{"formula": "Cd5HgTe6", "sg": "C2", "case": "(100) surface, 6.9 Å film", "xc": "HSE", "E_vac − E_CBM [eV]": 3.53}
{"formula": "SrPt3Al2", "sg": "P6/mmm", "case": "tin replacing aluminum, 1 in every 12 substituted", "xc": "LDA", "electronic DOS in a window of about ±0.4 eV centered on the Fermi energy [states/eV per atom]": 0.301}
{"formula": "Cu2InSeS2", "sg": "Cc", "case": "tellurium replacing selenium, 1 in every 6 substituted", "xc": "r²SCAN", "lattice constant a [Å]": 6.812, "b-axis lattice constant [Å]": 11.72, "unit-cell parameter c [Å]": 6.774, "mean dopant–neighbour distance over the 4 closest atoms [Å]": 2.595, "per-atom volume change ΔV/V0 [%]": 1.244}
{"formula": "Sr2IrCuO6", "sg": "I4/m", "case": "Mn substituting for Cu, 1 in 5", "xc": "r²SCAN", "remark": "not the ground state", "ΔE_sub [eV]": -3.87}
{"formula": "Ir", "sg": "P63/mmc", "xc": "r2SCAN+SOC", "electronic DOS in a window of about ±0.2 eV centered on the Fermi energy [states/eV per atom]": 0.985, "mean Fermi speed [10⁵ m/s]": 5.317}
{"formula": "NbMoN2", "sg": "P-6m2", "case": "neutral missing niobium atom, 36 atoms per supercell", "xc": "WC", "electronic DOS in a window of about ±0.4 eV centered on the Fermi energy [states/eV per atom]": 0.365}
{"formula": "Ti2VMoC4", "sg": "R3m", "case": "(11-20) surface, 4.5 Å film", "xc": "r2SCAN+SOC", "remark": "doubtful: it includes the strain energy of another functional's geometry", "surface energy σ [J m⁻²]": 3.39}
{"formula": "Rb2LaBiSe4", "sg": "P2/m", "case": "zinc replacing bismuth, 1 in every 4 substituted", "xc": "M11", "calculated maximum bandgap in the neighbourhood of the Fermi energy [eV]": 5.689, "calculated energy gap between occupied and unoccupied states [eV]": 5.689, "total magnetization of the cell [μB]": 1, "highest spin magnetic moment among all atomic sites [μB]": 0.295}
{"formula": "LiO2Cl", "case": "Br substituting for Cl in a sheet, 1 in 8", "xc": "LDA", "remark": "doubtful", "ionization potential (IP) [eV]": 4.67}
{"formula": "vacancy-ordered double perovskite Cs2TeBr6", "case": "iodine replacing bromine, 1 in every 24 substituted", "xc": "GGA-PBEsol", "ΔE_sub [eV]": 0.38}
{"formula": "Y2Zr2N3", "sg": "P-1", "case": "neutral Zr-on-Y antisite, 35-atom cell, from the pure elements", "xc": "r²SCAN", "defect formation enthalpy ΔHf [eV]": 0.07}
{"formula": "Sc2NiAs (010) surface", "sg": "Amm2", "case": "5.5-Å-thick slab", "xc": "PBEsol+DMFT", "maximum dynamically screened moment of a d shell in the paramagnetic state [μB]": 0.123, "maximum instantaneous local moment of a d shell [μB]": 1.028, "quasiparticle mass enhancement": 1.099}
{"formula": "AuIn2", "sg": "Fm-3m", "case": "(311) surface, 7.9 Å film", "xc": "HSE", "work function φ [eV]": 4.24}
{"formula": "Mn4GeS8", "case": "(001)-oriented film, slab thickness of about 14 Å, indexed in the ordered cell, S atoms nearest the surface replaced with Se", "xc": "r²SCAN", "remark": "doubtful", "work function φ [eV]": 4.62}
{"formula": "TaPt2 (001) surface", "sg": "I4/mmm", "case": "12.6-Å-thick slab", "xc": "OFR2", "electronic DOS in a window of about ±0.2 eV centered on the Fermi energy [states/eV per atom]": 0.558}
{"formula": "Sc2RhGa3", "sg": "P6_3/mmc", "case": "zinc replacing gallium, 1 in every 18 substituted", "xc": "SG4", "remark": "doubtful: it includes the strain energy of another functional's geometry", "ΔE_sub [eV]": 0.37}